DFT results

SnTiF6 [Fm-3m, no. 225]
functional: hybrid DFT (HSE06)
D_calc: 2.983 g/cc
mean distance to the closest neighbouring atom: 1.939 Å
a: 8.548 Å
⟨d⟩ from the Ti site to its 6 NNs: 1.873 Å

LiZrPdGa [F-43m], on the lattice of LiZrPdAl
functional: hybrid DFT (HSE06)
theoretical band gap: 1.07 eV